Simulation summary

| crystal | symmetry | case | theory | remark | result |
|---|---|---|---|---|---|
| Ge(110) with a single hydrogen atom chemisorbed on each first-layer germanium atom | - | etch step Cl2(g) → Cl (on a further Ge) + Cl (on the site's own Ge), with the surface's Ge-Ge and Ge-Ge parted, and Ge-H formed (the first reaction of Cl2 near the Ge-Ge chain bond of (*Ge)(*GeH)2GeH), A_cell = 1.36 nm² | transition-state theory on RPBE//r²SCAN+rVV10 | r2SCAN+rVV10 missed its lab check on barriers; a lower path may exist; another bond may react more easily | log10 of the elementary-step rate per free surface site in s⁻¹ from the gas at p = 1 Torr and T = 25 °C -8.2; log10 of the elementary-step rate per free surface site in s⁻¹ from the gas at p = 1 Torr and T = 250 °C -3.1; log10 of the elementary-step rate per free surface site in s⁻¹ from the gas at p = 1 Torr and T = 600 °C -0.3 |
| (101) surface of α-cristobalite SiO2 with 4.9 Q³ silanols per nm² | - | reaction O-AlMe(OiPr)* + NH3 → O-AlMe(NH2)* + iPrOH (co-reactant's ligand exchange; following O-H* + AlMe2(OiPr) → O-AlMe(OiPr)* + CH4; the grafted Al is bonded to one O and one OH of the surface), A_cell = 1.63 nm² | transition-state theory on r²SCAN+rVV10 | this method missed its lab check on barriers | log10(k/s⁻¹) from the adsorbed state at 400 °C 8.0 |
| reaction Ir(C2H4)2(acac)* → Ir(C2H4)2* + acac* on Ir(211) precovered with 6.6 CH3 per nm² | - | 1.82 nm² cell, acac: acetylacetonate | harmonic transition-state theory on rev-vdW-DF2 | this method missed its lab check on clean surfaces' barriers; the barrier may be far too high, as the path may not begin at the reactant's lowest pose; DFT didn't follow the whole path; may be too fast, as any rise to the separated fragments isn't counted | log10(k1/s⁻¹), forward step, T = 200 °C 2.2; log10(k1/s⁻¹), forward step, T = 300 °C 3.6; log10(k1/s⁻¹), forward step, T = 400 °C 4.6 |
| reaction Al(C2H5)3* → Al(C2H5)2* + C2H5* on Al-terminated γ-TiAl(110) precovered with 17.5 Al per nm² | - | slab cell with a surface area of 1.37 nm² | RPBE//rev-vdW-DF2 | no saddle was found on the path; the top lies below the separated reactants or products | Ea along the proposed path (from the adsorbed reactant) -0.02 eV; maximum energy along the proposed reaction path, relative to the gas-phase reactant 0.07 eV; highest energy along the proposed pathway minus the clean-surface value, both relative to the gas phase -0.06 eV |
| rutile GeO2 | - | Ar_{i} center | HSE06 | the carriers may be the host's own; a lower state may be missing; the guest may have taken a host atom's site; this method missed its lab check | maximum stable charge state, q_max 2 e |
| HfC | Fm-3m | Li diffusing by the vacancy mechanism, substituting for Hf, as a complex with a vacant Hf site | optB86b-vdW on r²SCAN geometries | the same calculation in r2SCAN missed its lab check | diffusion activation energy at constant vacancy concentration 2.30 eV |
| N-doped 2H-MoSe2 (P63/mmc) with 1% of Se sites substituted (3.2×10²⁰ cm⁻³) | - | bulk layered crystal, periodic neutral dopants, undoped r2SCAN+rVV10 lattice, site symmetry 3m | r²SCAN+rVV10 | not checked against measurements | mean nearest-neighbour distance of nitrogen 1.999 Å; deviation of the nitrogen position from the ideal site 0.77 Å; magnetic moment per dopant atom 0.83 μ_B; mean nearest-neighbour distance at the substitution site in the pristine host 2.530 Å |
| a free-standing (110) film of 4 cation layers cut from α-PbO2-type (Pbcn) TiO2 | - | indexed on a 4.5 × 5.5 × 4.9 Å cell, with 3 H2O taken up on each face per 35 Å² cell | PBEsol on r²SCAN+rVV10 geometries | not checked against measurements; some molecules are loosely bound and turn easily; sensitive to the arrangement of H | magnitude of the vacuum-level offset between the two faces 0.40 eV |
| intermediate of the gas-phase ligand exchange Cu(dmap)2 + AlH(CH3)2 → CuH(dmap) + Al(dmap)(CH3)2 | - | doublet, with both the old and the new bonds; dmap: 1-dimethylamino-2-propoxide | ωB97X-D3(BJ) | - | d(Al–O) for the bond formed by the reaction 1.83 Å; aluminum-oxygen bond order from Mayer analysis for the bond that the reaction forms 0.65 |
| bare monoclinic HfO2(-111) | - | one impact of a neutral 25 eV Kr atom, incident along the normal, on a line that passes 0.80 Å from O 1.2 Å below the top and 1.59 Å from Hf 1.2 Å below the top, slab at 0 K, at the moment of the greatest force on the projectile | r2SCAN | not checked against measurements; one trajectory, not a mean | potential energy U, with U = 0 for the slab at rest and the projectile infinitely far away 12.32 eV |
| substitutional chlorine impurity (Cl_O) in amorphous Ga2O3 | - | at an O site with original Ga–O bond lengths of 1.81, 1.87 and 1.92 Å | r2SCAN | a learned potential made the glass; not checked against measurements; one site in one model | Fermi level, counted upwards from the conduction band minimum, at which the ion takes two electrons and parts into a neutral O vacancy and a distant ion (charge +1) -0.52 eV |
| non-crystalline In–Ga–Zn oxide with [In]:[Ga]:[Zn] = 1:2:1 | - | Ga atom (bonded to 5 O; 3.50 Å from the defect) at an O vacancy with one H 3.9 Å away (charge -1; as H on metal; the missing O was bonded to 2 Ga and 1 Zn; the metals nearest to the vacant site are Ga at 1.3 Å, Ga at 2.1 Å, In at 2.1 Å, Ga at 3.3 Å and Ga at 3.4 Å) | HSE06 on r²SCAN geometries | such values missed their lab check; a learned potential made the glass; metals trap two of the electrons, and in HSE06 such forms are almost never as stable as charge +1 | quadrupole interaction constant C_Q of the ⁷¹Ga nucleus 12.9 MHz |
| bare Cu(110) | - | Mo atom (in ClMoO2; bonded to 2 O and Cl, and to 2 Cu of the surface) of the adsorbed product of the step MoO2Cl2 → MoO2Cl* + Cl*, coverage 0.93 per nm² | PBEsol ΔSCF on r²SCAN+rVV10 geometries | its lab check passed, but had no case like this; not fully relaxed in its magnetic state; its calibration, in a metal, may not carry over; the product may have lower forms; less sure for a transition metal in a compound | Mo 3d5/2 BE (vs. EF, one-point calibration to experiment) 228.93 eV |
| amorphous In-Ga-Zn oxide (In:Ga:Zn = 3:2:1) | - | In atom (bonded to 6 O at 2.08 to 2.35 Å), defect-free, quenched sample 3 | r2SCAN | such values missed their lab check, which had only other elements; a learned potential made the glass | QCC C_Q for In-115 -238 MHz; EFG asymmetry parameter η 0.42 |
| Mo substituting for Al at the Σ5 (310)[001] symmetric tilt grain boundary in L12 Al3Sc | - | solute coverage of 1.89 nm⁻² | r2SCAN | - | minimum Mo-Al distance 2.58 Å; minimum Mo-Sc distance 3.08 Å; GB expansion along the plane normal, referenced to the clean GB 0.00 Å |
| Ti(N(CH3)2)4* ⟶ Ti(N(CH3)2)3* + N(CH3)2* over Si/Ti-terminated Ti5Si3(0001) | - | - | optB88-vdW//rev-vdW-DF2 | this method puts whole depositions too far uphill; the program warned about an electronic state | energy of reaction with all species adsorbed separately -1.11 eV |